Calculated properties

At the r²SCAN with HSE06 band edges level, the Ba/Ge(110) interface shows an n-type Schottky barrier height of 0.597 eV and a p-type Schottky barrier height of 0.0554 eV. According to r²SCAN+rVV10 with HSE06 band edges, Pm-3n V3Si(111) on P63mc GaN(0001)A (remark: this method failed a lab check: a barrier's change between two metals on one substrate) has an n-type Schottky barrier height of 1.08 eV and a p-type Schottky barrier height of 2.12 eV. At the r²SCAN+rVV10 with HSE06 band edges level, P-6m2 TaN(10-10) on P21/c HfO2(11-1) (remark: this method failed a lab check: a barrier's change between two metals on one substrate) shows an n-type Schottky barrier height of 2.99 eV and a p-type Schottky barrier height of 2.67 eV. At the r²SCAN+rVV10 with HSE06 band edges level, a film of orthorhombic Ag3Sn(001) on orthorhombic TlF3(010) (remark: this method failed a lab check: a barrier's change between two metals on one substrate) shows an n-type Schottky barrier height of -0.918 eV and a p-type Schottky barrier height of 4.16 eV. At the r²SCAN+rVV10 with HSE06 band edges level, a film of face-centered cubic Ag(100) on cubic BaZrO3(100) (remark: this method failed a lab check: a barrier's change between two metals on one substrate) shows an n-type Schottky barrier height of 1.31 eV and a p-type Schottky barrier height of 3.37 eV. According to r²SCAN+rVV10 with HSE06 band edges, a film of tetragonal TaO2(100) on orthorhombic SnS(100) (remark: this method failed a lab check: a barrier's change between two metals on one substrate) has an n-type Schottky barrier height of 1.09 eV and a p-type Schottky barrier height of 0.137 eV. According to r²SCAN+rVV10 with HSE06 band edges, a film of antiperovskite Ti3AlC(100) on cubic NaBr(100) (remark: this method failed a lab check: a barrier's change between two metals on one substrate) has an n-type Schottky barrier height of 0.740 eV and a p-type Schottky barrier height of 4.60 eV. According to r²SCAN+rVV10 with HSE06 band edges, a film of orthorhombic Y3Ge4(001) on hexagonal AlN(11-20) (remark: this method failed a lab check: a barrier's change between two metals on one substrate) has an n-type Schottky barrier height of 2.56 eV and a p-type Schottky barrier height of 3.09 eV. According to r²SCAN with HSE06 band edges, the Ru2Si/AlGaSb2(001) interface (remark: this method failed a lab check: a barrier's change between two contacts on one III–V crystal; this method failed a lab check: a barrier's change between two nitrides or other such compounds on Si or Ge) has an n-type Schottky barrier height of 0.539 eV and a p-type Schottky barrier height of 0.309 eV. At the r²SCAN with HSE06 band edges level, the SrGe/Si(111) interface shows an n-type Schottky barrier height of 0.687 eV and a p-type Schottky barrier height of 0.432 eV. According to r²SCAN+rVV10 with HSE06 band edges, quartz-type SiO2(0001) with a Rh(001) overlayer has an n-type Schottky barrier height of 2.87 eV. At the r²SCAN with HSE06 band edges level, the Sb/CdSe(0001) interface (remark: this method failed a lab check: a barrier's change between two contacts on one III–V crystal; this method failed a lab check: a barrier's change between two nitrides or other such compounds on Si or Ge) shows an n-type Schottky barrier height of -0.570 eV and a p-type Schottky barrier height of 1.98 eV. According to r²SCAN+rVV10 with HSE06 band edges, Fm-3m Au(111) on Fm-3m Xe(111) (remark: this method failed a lab check: a barrier's change between two metals on one substrate) has an n-type Schottky barrier height of 3.62 eV and a p-type Schottky barrier height of 3.35 eV. At the r²SCAN+rVV10 with HSE06 band edges level, a film of face-centered cubic Au(111) on monoclinic Y2MoO6(110) (remark: this method failed a lab check: a barrier's change between two metals on one substrate) shows an n-type Schottky barrier height of 0.556 eV and a p-type Schottky barrier height of 2.78 eV. According to r²SCAN+rVV10 with HSE06 band edges, Y2Si2O7(110) with a Rh(111) overlayer has an n-type Schottky barrier height of 2.83 eV. At the r²SCAN+rVV10 with HSE06 band edges level, a film of body-centered cubic Mo(110) on cubic ZnAl2O4(110) (remark: this method failed a lab check: a barrier's change between two metals on one substrate) shows an n-type Schottky barrier height of 2.29 eV and a p-type Schottky barrier height of 3.74 eV. According to r²SCAN+rVV10 with HSE06 band edges, a film of tetragonal Sn(101) on B1 MgO(100) (remark: this method failed a lab check: a barrier's change between two metals on one substrate) has an n-type Schottky barrier height of 3.88 eV and a p-type Schottky barrier height of 2.81 eV. At the r²SCAN+rVV10 with HSE06 band edges level, a film of rhombohedral Sb(0001) on trigonal CaI2(0001) (remark: this method failed a lab check: a barrier's change between two metals on one substrate) shows an n-type Schottky barrier height of 1.79 eV and a p-type Schottky barrier height of 2.48 eV. According to r²SCAN with HSE06 band edges, the Er3Si5/InAs(110) interface (remark: this method failed a lab check: a barrier's change between two contacts on one III–V crystal; this method failed a lab check: a barrier's change between two nitrides or other such compounds on Si or Ge; 4f levels left out) has an n-type Schottky barrier height of -0.564 eV and a p-type Schottky barrier height of 0.813 eV. At the r²SCAN+rVV10 with HSE06 band edges level, a film of cubic TiN(100) on matlockite-type NdOCl(001) (remark: this method failed a lab check: a barrier's change between two metals on one substrate; 4f levels left out) shows an n-type Schottky barrier height of 0.780 eV and a p-type Schottky barrier height of 5.16 eV. At the r²SCAN+rVV10 with HSE06 band edges level, a film of orthorhombic Ag3Sn(100) on orthorhombic AlGaN2(110) [wurtzite (10-10)], coincidence cell 2 (remark: this method failed a lab check: a barrier's change between two metals on one substrate) shows an n-type Schottky barrier height of 1.97 eV and a p-type Schottky barrier height of 2.42 eV. According to r²SCAN+rVV10 with HSE06 band edges, Fm-3m Pd(100) on F-43m AlSb(100) (remark: this method failed a lab check: a barrier's change between two metals on one substrate) has an n-type Schottky barrier height of 1.10 eV and a p-type Schottky barrier height of 0.457 eV. According to r²SCAN with HSE06 band edges, Re on BAs(110) (remark: this method failed a lab check: a barrier's change between two contacts on one III–V crystal; this method failed a lab check: a barrier's change between two nitrides or other such compounds on Si or Ge) has an n-type Schottky barrier height of 1.27 eV and a p-type Schottky barrier height of 0.491 eV. At the r²SCAN with HSE06 band edges level, the GdSi/Ge(110) interface (remark: 4f levels left out) shows an n-type Schottky barrier height of 0.500 eV and a p-type Schottky barrier height of 0.153 eV. According to r²SCAN with hybrid band edges, amorphous Ca2Ta2O7 on 4H-SiC (remark: a learned potential made the glass; this method failed a lab check: barrier for electrons) has a conduction band step from 4H-SiC to Ca2Ta2O7 of 0.264 eV. According to r²SCAN+rVV10 with HSE06 band edges, a film of cubic LaSn3(111) on hexagonal BN(0001) (remark: this method failed a lab check: a barrier's change between two metals on one substrate) has an n-type Schottky barrier height of 2.15 eV and a p-type Schottky barrier height of 3.37 eV. According to r²SCAN+rVV10 with HSE06 band edges, a film of hexagonal Sm(0001) on hexagonal GaN(0001)A (remark: this method failed a lab check: a barrier's change between two metals on one substrate; 4f levels left out) has an n-type Schottky barrier height of 1.24 eV and a p-type Schottky barrier height of 1.95 eV. According to r²SCAN+rVV10 with HSE06 band edges, a film of tetragonal V3B2(100) on cubic BaSnO3(100) (remark: this method failed a lab check: a barrier's change between two metals on one substrate) has an n-type Schottky barrier height of -0.218 eV and a p-type Schottky barrier height of 2.80 eV. At the r²SCAN+rVV10 with HSE06 band edges level, a film of cubic Ta3Al2C(100) on monoclinic InNbO4(010) (remark: this method failed a lab check: a barrier's change between two metals on one substrate) shows an n-type Schottky barrier height of 0.804 eV and a p-type Schottky barrier height of 4.06 eV. At the r²SCAN+rVV10 with HSE06 band edges level, a film of tetragonal Pt3Ge(101) on trigonal MgO2H2(0001) (remark: this method failed a lab check: a barrier's change between two metals on one substrate) shows an n-type Schottky barrier height of 5.46 eV and a p-type Schottky barrier height of 1.09 eV. According to r²SCAN+rVV10 with HSE06 band edges, a film of hexagonal Ti(0001) on cubic Rb2O(111) (remark: this method failed a lab check: a barrier's change between two metals on one substrate) has an n-type Schottky barrier height of 2.01 eV and a p-type Schottky barrier height of 0.741 eV. At the r²SCAN with HSE06 band edges level, the Gd3Si5/AlGaSb2(110) interface (remark: this method failed a lab check: a barrier's change between two contacts on one III–V crystal; this method failed a lab check: a barrier's change between two nitrides or other such compounds on Si or Ge; 4f levels left out) shows an n-type Schottky barrier height of 0.674 eV and a p-type Schottky barrier height of 0.173 eV.